{"compound": "cubic NaGeP", "space_group": "P213", "method": "DFT-r2SCAN", "ΔHf [eV per atom]": -0.20}
{"compound": "monoclinic B2O3", "space_group": "P2", "system": "temperature: 1200", "method": "PET-MAD corrected by r2SCAN, by classical dynamics at 300 K", "linear thermal expansion coefficient at 300 K from molecular dynamics with a DFT-corrected potential [10⁻⁶/K]": 13.0}
{"compound": "LiOsWO6", "space_group": "Pbcn", "method": "r2SCAN+rVV10", "density [g/cc]": 8.21, "energy relative to the most stable decomposition products [meV/atom]": 46, "energy of cohesion [eV per atom]": 5.83}
{"compound": "orthorhombic MnAgLiS2", "space_group": "Fdd2", "method": "a study of an altermagnet's splitting in HSE06 (with r2SCAN's k-mesh correction)", "remark": "from a coarse k-mesh", "average altermagnetic spin splitting (HSE06) [eV]": 0.055}
{"compound": "zincblende CuCl", "space_group": "F-43m", "experimental value": "band gap 3.35 eV (298 K, direct)", "method": "DFT-HSE06", "computed Eg^dir [eV]": 2.44}
{"compound": "hexagonal Nb5Si3B", "space_group": "P63/mcm", "method": "DFT-PBE", "magnetic moment [μB per atom]": 0.00}
{"compound": "orthorhombic V2N", "space_group": "Pnnm", "method": "DFT-r2SCAN", "average volume per atom [Å³ per atom]": 10.3}
{"compound": "orthorhombic PtPdMn2", "space_group": "Pmmm", "method": "DFT-r2SCAN", "magnetic moment [μB per atom]": 0.00}